Task: estimate the DFT-r2SCAN result for an interstitial Co atom (Co_i) in 4H-CSi (in the lowest form on its migration path) (remark: the supercell may bias an open shell's anisotropy; not checked against measurements).
Answer: min eig(P_ij), elastic dipole tensor, q = +1, E_F − E_VBM = 0 (positive for expansion) 5.6 eV, intermediate principal value of the elastic dipole tensor (positive = expansive) for charge state +1, Fermi level at the VBM 14.5 eV and highest principal component of the elastic dipole tensor, P_max (charge state +1, Fermi level at the valence band maximum, positive for expansion of the host) 14.5 eV

Q: What does DD-r2SCAN give for Ge on N's site in β-Si3N4 [P63/m] (in its lowest form at each charge) (remark: not checked against measurements)?
A: The min eig(P_ij), elastic dipole tensor, q = +3, E_F − E_VBM = 0 (positive for expansion) is -11.5 eV, the intermediate principal value of the elastic dipole tensor (positive = expansive) for charge state +3, Fermi level at the VBM is 9.2 eV and the highest principal component of the elastic dipole tensor, P_max (charge state +3, Fermi level at the valence band maximum, positive for expansion of the host) is 19.0 eV.

Task: estimate the DFT-HSE06 result for a complex of Li on the Al site and C on the N site (LiAl–CN) in 2H-AlN (in its lowest form at each charge) (remark: not checked against measurements).
Answer: min eig(P_ij), elastic dipole tensor, q = -1, E_F − E_VBM = 0 (positive for expansion) -4.0 eV, intermediate principal value of the elastic dipole tensor (positive = expansive) for charge state -1, Fermi level at the VBM 16.1 eV and highest principal component of the elastic dipole tensor, P_max (charge state -1, Fermi level at the valence band maximum, positive for expansion of the host) 16.1 eV

Task: estimate the DFT-r2SCAN result for C on O's site next to Mg on Hf's site in HfO2 [Pca21] (in its lowest form at each charge) (remark: not checked against measurements).
Answer: min eig(P_ij), elastic dipole tensor, q = +2, E_F − E_VBM = 0 (positive for expansion) -1.3 eV, intermediate principal value of the elastic dipole tensor (positive = expansive) for charge state +2, Fermi level at the VBM 6.5 eV and highest principal component of the elastic dipole tensor, P_max (charge state +2, Fermi level at the valence band maximum, positive for expansion of the host) 11.7 eV